First-principles data

- sinoite (Si2N2O), point defect Fe_Si, charge -2, spin 2, about C1 symmetry, nucleus: Fe with 1 O at 1.88 Å and 3 N at 1.98 Å, part of the defect and with the most spin: DD-PBE0 on HSE06 geometries (remark: transition-metal guests' couplings missed their lab check; the orbital term is left out, and may be large) isotropic ⁵⁷Fe hyperfine coupling constant A_iso -17.1 MHz, axial component T of the ⁵⁷Fe hyperfine tensor (A∥ = a_iso + 2T) 5.47 MHz
- monoclinic Ga2O3, Fe_Ga-H_i, charge +1, spin 5/2, on the Ga site with 6 O at a mean 2.00 Å, about Cs symmetry, nucleus: Fe with 6 O at 1.92 to 2.16 Å, part of the defect and with the most spin: HSE (remark: transition-metal guests' couplings missed their lab check; the orbital term is left out, and may be large) isotropic ⁵⁷Fe hyperfine coupling constant A_iso -20.1 MHz, axial component T of the ⁵⁷Fe hyperfine tensor (A∥ = a_iso + 2T) -0.14 MHz